First-principles data

BaC2O6Sr [P21/m] by MACE-MPA-0+D3(BJ) (machine-learned potential) => B0 55 GPa
Sc4Se7Sn [P-3m1] by vdW-DF2 => direction-averaged hole mass mh (harmonic mean) 0.736 m0